Computed values

| Crystal | Space group | System | Method | Density of states within about 0.2 eV of the Fermi energy [states/eV per atom] | Highest spin moment of any atom [μB] | Largest orbital moment magnitude on any atom [μB] |
|---|---|---|---|---|---|---|
| CoPt2Pd | R-3m | (11-20) face, film thickness 4.1 Å | PBEsol+SOC | 1.533 | 2.097 | 0.105 |